Simulation summary

4H-SiC, Ge–vacancy defect pair (GeSi–VC), on the hexagonal site of Si and the quasi-cubic site of C, magnetic moment 0 μB at charge 0 and 1 μB at charge -1, metastable configuration at charge -1 by HSE (remark: such values missed their lab check) => E(q = 0, R_eq of q = -1) − E(q = 0, R_eq of q = 0) 0.55 eV, Huang–Rhys S of the final charge state 0 after a vertical transition at the geometry of charge state -1 15, effective vibrational quantum ħΩ at charge 0 along the generalized coordinate Q between charge states 0 and -1 34 meV, E(q = -1, R_eq of q = 0) − E(q = -1, R_eq of q = -1) 0.51 eV, Huang–Rhys S of the final charge state -1 after a vertical transition at the geometry of charge state 0 14, effective vibrational quantum ħΩ at charge -1 along the generalized coordinate Q between charge states 0 and -1 33 meV
Si, In–Pt defect pair (InSi–PtSi), N↑ − N↓ equivalent to 0 μB at q = +1 and 1 μB at q = 0 by HISS (remark: such values missed their lab check) => E(q = +1, R_eq of q = 0) − E(q = +1, R_eq of q = +1) 0.17 eV, Huang–Rhys S of the final charge state +1 after a vertical transition at the geometry of charge state 0 14, effective vibrational quantum ħΩ at charge +1 along the generalized coordinate Q between charge states +1 and 0 12 meV, E(q = 0, R_eq of q = +1) − E(q = 0, R_eq of q = 0) 0.18 eV, Huang–Rhys S of the final charge state 0 after a vertical transition at the geometry of charge state +1 15, effective vibrational quantum ħΩ at charge 0 along the generalized coordinate Q between charge states +1 and 0 12 meV
alpha-Al2O3 (R-3c), C–vacancy defect pair (CAl–VO), N↑ − N↓ equivalent to 1 μB at q = 0 and 2 μB at q = -1 by HSE (remark: it has rearranged away from the named sites; one charge is never the lowest (negative U); the same atoms are lower as another defect; such values missed their lab check) => E(q = 0, R_eq of q = -1) − E(q = 0, R_eq of q = 0) 2.02 eV, E(q = -1, R_eq of q = 0) − E(q = -1, R_eq of q = -1) 3.75 eV
GaN, P–vacancy defect pair (PN–VN), N↑ − N↓ equivalent to 0 μB at q = +3 and 1 μB at q = +2 by r²SCAN (remark: one charge is never the lowest (negative U); one charge would lose its carrier to a band; such values missed their lab check) => E(q = +3, R_eq of q = +2) − E(q = +3, R_eq of q = +3) 0.70 eV, Huang–Rhys S of the final charge state +3 after a vertical transition at the geometry of charge state +2 33, effective vibrational quantum ħΩ at charge +3 along the generalized coordinate Q between charge states +3 and +2 18 meV, E(q = +2, R_eq of q = +3) − E(q = +2, R_eq of q = +2) 0.86 eV, Huang–Rhys S of the final charge state +2 after a vertical transition at the geometry of charge state +3 39, effective vibrational quantum ħΩ at charge +2 along the generalized coordinate Q between charge states +3 and +2 19 meV